Simulation summary

When Zr4Al2SbP [Pm] is calculated with DFT (PBEsol), the average distance d$_{avg}$ from Sb to the 9 nearest atoms is 2.890 angstrom and the average distance d$_{avg}$ from P to the 9 nearest atoms is 2.719 angstrom.